Calculated properties

Formula  Case  Functional  Remark  Result
an Al vacancy near the interface of pseudomorphic Al0.25Ga0.75N on GaN(0001)  6.1 Å into the Al0.25Ga0.75N from interface 2, the N face, (000-1), of GaN against Al0.25Ga0.75N, at a site bonded to 4 N  DFT-HSE06  one site in one model; this method missed its lab check  isotropic HFCC (14N) of the atom with the largest spin population, charge state 0 12.8 MHz
Ga vacancy near the interface of SiO<sub>2</sub> on polar GaN  0.6 Å into GaN from interface 1, Ga-face GaN (0001) / SiO<sub>2</sub>, mixed 3 N, 1 O coordination  DFT-HSE06  one site in one model; this method missed its lab check  isotropic HFCC (14N) of the atom with the largest spin population, charge state -2 36.1 MHz